Simulation summary

Formula & Space group & System & Functional & Total energy minus that of the P1 configuration in which 54% of pairs are unlike [meV atom⁻¹] \\
\hline
Si4AsN3O2 & P1 & P1 order with 46% unlike pairs & RPA@r²SCAN & 0.002 \\